First-principles data

compound & system & method & remark & result \\
\hline
gas-phase dissociative electron attachment e⁻ + HfCl4(NHMe2) → HfCl3(NHMe2)⁻ + Cl & - & PBE0-D3(BJ)//ωB97X-D3(BJ) & not checked against measurements & thermochemical reaction threshold ΔE(0 K) 4.43 eV \\
ZrO2:Ti (Pca2₁, Ti on 6.25% of cation sites) & (001) film at -3% biaxial strain, one quasi-random Zr30Ti2O64 cell, single domain, axis 1 the long one and 3 along the polarization as counted from fluorite & r²SCAN & not checked against measurements & elastic constant C11 453 GPa; elastic constant C22 384 GPa; elastic constant C33 412 GPa; elastic constant C23 156 GPa; elastic constant C13 136 GPa; elastic constant C12 204 GPa \\